Calculated properties

[r²SCAN] NbPd2 [Immm], Mn substituting for Nb, 1 in 9: lattice constant a = 2.842 Å, lattice constant b = 3.884 Å, lattice constant c = 8.429 Å, mean distance from the doped site to its 12 nearest neighbours = 2.795 Å, change in volume per atom = -0.433 %
[r²SCAN] Cu2Hg4Al2TeSe7 [Pm, No. 6]: formation energy = -0.5 eV/atom
[HSE] La3Te2S [P-3m1], neutral La interstitial, 24-atom cell: density of states within about 0.4 eV of the Fermi level = 0.440 states/eV per atom
[HSE] Fe4Ir4Mn4AlGa3 [P-43m] (remark: doubtful): volume = 14 Å³/atom
[r²SCAN] D019 WCo3: density of states within about 0.4 eV of the Fermi level = 0.607 states/eV per atom, spin polarisation near the Fermi level = -2.87 %, largest spin moment on one atom = 0.731 μB
[TM] Sc5Se4 [I4/m, No. 87], neutral scandium vacancy (VSc) (5-fold site), 27-atom supercell: density of states within about 0.4 eV of the Fermi level = 0.816 states/eV per atom
[r2SCAN+rVV10] YScMn2CSi2 [Cm, No. 8], (010) surface, thickness t = 5.5 Å: surface energy = 2.2 J/m2
[r²SCAN] Pd3Sn [I4/mmm, No. 139], neutral tin vacancy (VSn), 32-atom supercell: density of states within about 0.4 eV of the Fermi level = 0.441 states/eV per atom
[TM] Rb2AgCoCl6 [P-3m1] (remark: doubtful: it includes the strain energy of another functional's geometry): formation energy = -1.3 eV/atom
[HSE] B6P2AsSb3 [P3m1, No. 156]: calculated widest gap near the Fermi level = 0.997 eV, calculated gap between filled and empty levels = 0.997 eV
[r²SCAN] Y4Zn3Sn [R-3m, No. 166], cadmium incorporated on the tin sublattice (CdSn), x_Cd = 14.3%: lattice constant a = 5.099 Å, lattice constant c = 25.22 Å, mean distance from the doped site to its 8 nearest neighbours = 3.177 Å, change in volume per atom = 0.011 %
[HSE03] MgY2S3 [I4/mmm, No. 139], (001) surface, thickness t = 8.2 Å (remark: doubtful: it includes the strain energy of another functional's geometry): surface energy = 0.9 J/m2
[SCAN+rVV10] wurtzite GaN [P63mc], Sb substituting for Ga, 1 in 18 (remark: doubtful: it includes the strain energy of another functional's geometry): substitution energy = 4.8 eV
[r2SCAN+rVV10] Pb4GeTe5 [I4, No. 79]: electron effective mass = 0.25 m_e
[r²SCAN] Sb4As2S3 [C2/m, No. 12] (remark: doubtful: it relaxed to a cell whose proportions differ from the given one's by over 8%): volume = 27 Å³/atom
[GGA-PBEsol] FeGe5N6O3 [P1], far pair: net spin moment of the cell = 8 μB, largest spin moment on one atom = 2.802 μB, interaction energy of the pair (negative for attraction) = -0.080 eV